rev-vdW-DF2 gives an ordered monolayer of the sulfonic acid C12H26O3S (R-SO3H → RSO3* + H*, R = dodecyl, H* on a surface anion) on bare GaN(10-10) (4.06 molecules per nm², 2 per cell) (remark: not checked against measurements) a ΔE_rxn per molecule (vs uncoated surface + gas, negative if favourable) of -4.35 eV and a reaction energy per unit area relative to the uncoated surface and gas-phase molecules (negative = favorable) of -17.6 eV/nm². optB88-vdW on rev-vdW-DF2 geometries gives an ordered monolayer of the alcohol C18H38O (R-OH → RO* + H*, R = octadecyl, H* on a surface anion) on clean monoclinic ZrO2(001) (molecules packed at 3.73 per nm², 1 to a cell) (remark: not checked against measurements; the surface may rebuild to a lower form) a ΔE_rxn per molecule (vs uncoated surface + gas, negative if favourable) of -4.05 eV. r²SCAN+rVV10 on rev-vdW-DF2 geometries predicts that an ordered monolayer of the alcohol C4H10O (R-OH → RO* + ½ H2, R = butyl) on (111) face of bare silver (molecules packed at 4.63 per nm², 1 to a cell) (remark: not checked against measurements) has a ΔE_rxn per molecule (vs uncoated surface + gas, negative if favourable) of -0.19 eV and a substrate work function before coating of 4.53 eV. BEEF-vdW on rev-vdW-DF2 geometries predicts that an ordered monolayer of the amine C8H19N (R-NH2 → RNH2*, R = octyl) on rutile GeO2, clean (110) surface (molecules packed at 2.8 per nm², 1 to a cell) (remark: not checked against measurements; sensitive to the slab's thickness) has a ΔE_rxn per molecule (vs uncoated surface + gas, negative if favourable) of -1.85 eV.